DFT results

At the HSE06 on r²SCAN geometries level, an In atom (neighbours O at 2.07, 2.08, 2.15 and 2.17 Å; nearest metal Zn at 2.91 Å; 4.4 Å from the defect) at an O vacancy (charge +1; the missing O was bonded to 2 In and 1 Ga; nearest metals In at 2.0 Å, In at 2.1 Å, Ga at 2.3 Å, Ga at 3.5 Å and In at 3.8 Å) in a-InGaZnO4 obtained at a quenching rate of 270 K ps⁻¹ (remark: a learned potential made the glass; this form is never the stable one in HSE06) shows a s-projected atomic spin population (PAW sphere) of 0.006 electrons, a p-projected spin density integrated over the atomic PAW sphere of 0.002 electrons and an on-site d spin population (PAW sphere) of 0.000 electrons.